{"formula": "CeTi2Sn2Sb", "sg": "No. 99", "xc": "MACE-MPA-0 (machine-learned potential)", "elastic constant C11 [GPa]": 82.01, "elastic constant C12 [GPa]": 59.54, "elastic constant C13 [GPa]": 30.42, "elastic constant C33 [GPa]": 68.61, "elastic constant C44 [GPa]": -53.73}